Calculated properties

## Br5ILi2Te (Cm, No. 8), -1% uniaxial strain along [100]
rVV10 results
remark: without LO-TO splitting
highest-frequency Γ mode without LO–TO splitting: 261 cm-1

## NiPtTiZn (I-4m2, No. 119), -2.25% uniaxial strain along [100]
r²SCAN results
remark: without LO-TO splitting
highest-frequency Γ mode without LO–TO splitting: 283 cm-1

## AlO (Imm2, No. 44)
SG4 results
remark: without LO-TO splitting
highest-frequency Γ mode without LO–TO splitting: 696 cm-1

## tetragonal BaO2 (I4/mmm, No. 139)
PBEsol+D3(BJ) results
computed E_g (direct): 2.084 eV

## Hf3S8Sn (P2, No. 3)
GGA-PBEsol results
speed of sound (shear waves, polycrystal): 2.541 km s⁻¹
θ_D from elastic constants: 303.4 K

## BiK2ScTe4 (P2/m, No. 10)
r²SCAN results
length of lattice vector a: 7.748 Å
cell length b: 4.432 Å
lattice constant c: 8.542 Å
theoretical density: 4.994 g/cm³
mean nearest-neighbour distance: 3.141 Å
lattice angle β of the conventional cell: 107.2 °

## Br2Cl2Cs2Pt (Pmm2, No. 25)
LAK results
computed E_g (direct): 2.112 eV

## Br6Ca2Pb (C2/m, No. 12), +2.4% biaxial strain in the (001) plane, other dimensions held
HSE06+D3(BJ) results
min. optical phonon freq. at Γ (imag. as negative): 13.34 cm-1